Calculated properties

Formula	Space group	System	Theory	Remark	Surface energy γ [J/m2]
orthorhombic In2TiO5 (indium titanium oxide)	Pnma, #62	(203)-oriented surface	r2SCAN	-	1.18
Sn3Ge	P-4m2	(111) surface	r²SCAN+rVV10	-	0.82
trigonal Cs3Bi2I6Br3	P-3m1, #164	(01-12)-oriented surface	r²SCAN+rVV10	-	0.19
monoclinic intermetallic Ta5Nb5Mo2	C2/m, #12	(20-1)-oriented surface	r2SCAN	-	2.71
HgGaAlS4	I-4	(102) surface	r2SCAN	-	0.57
tetragonal Ti8Sb (titanium antimonide)	I4/mmm, #139	(100)-oriented surface	r2SCAN	-	1.82
orthorhombic Rb2Pt(CN)4	Imma, #74	(101)-oriented surface	r2SCAN	-	0.15
Pd7B3	P63mc	(21-31) surface	r2SCAN	-	1.60
BaCa15Ge16O48	Cm	(11-1) surface	r2SCAN	perhaps lowered by a distortion	1.26
orthorhombic Ca2Sb2O7	Imma, #74	(110)-oriented surface	r2SCAN	-	1.34
tetragonal CuIn3P2S2	P-4m2, #115	(001)-oriented surface	r²SCAN+rVV10	may be polar	1.09
rhombohedral Sn4Sb2P	R-3m, #166	(0001)-oriented surface	r²SCAN+rVV10	-	0.50
LiBaP	P63/mmc	(10-11) surface	r2SCAN	-	0.60
orthorhombic intermetallic ZrTi2Bi	Cmcm, #63	(130)-oriented surface	r2SCAN	-	1.19
orthorhombic W2MoMn3B4 (tungsten molybdenum manganese boride)	Amm2, #38	(102)-oriented surface	r2SCAN	-	3.11
Ta2Se	P4/nmm	(001) surface	r2SCAN	-	0.08
hexagonal Zr5Sn3N (zirconium tin nitride)	P63/mcm, #193	(10-12)-oriented surface	r2SCAN	-	1.53
hexagonal Ba3OsN3 (barium osmium nitride)	P63/m, #176	(0001)-oriented surface	r2SCAN	-	0.51
cubic Al4Sb3As	P-43m, #215	(100)-oriented surface	r²SCAN+rVV10	-	1.02
hexagonal intermetallic Hf2CoAl3	P63/mmc, #194	(10-11)-oriented surface	r2SCAN	-	2.04
CeRu4Sb12	Im-3	(100) surface	PBEsol	may be polar	1.03
tetragonal Ba11Sr4PdO16 (barium strontium palladium oxide)	I4/mmm, #139	(001)-oriented surface	r2SCAN	-	0.42
triclinic Ba3(PSe4)(PO4)	P-1, #2	(010)-oriented surface	r2SCAN	-	0.33
Na2FeF5	C2/c	(100) surface	r2SCAN	-	0.33
La5Si3	P63/mcm	(10-12) surface	r2SCAN	-	0.81
rhombohedral Bi2MgTe4 (bismuth magnesium telluride)	R-3m, #166	(0001)-oriented surface	r2SCAN	-	0.04
orthorhombic ScRhO3 (scandium rhodium oxide)	Pnma, #62	(121)-oriented surface	r2SCAN	-	1.76
hexagonal Na6MnTe4 (sodium manganese telluride)	P63mc, #186	(10-10)-oriented surface	r²SCAN+rVV10	-	0.32
orthorhombic Hf3B4 (hafnium boride)	Immm, #71	(001)-oriented surface	r2SCAN	-	2.10
K3W2N5	I41	(120) surface	r2SCAN	-	1.03
ε-FeSi	P213	(221) surface	r2SCAN	-	2.26
orthorhombic BiScSe3 (bismuth scandium selenide)	Pnma, #62	(001)-oriented surface	r2SCAN	-	0.12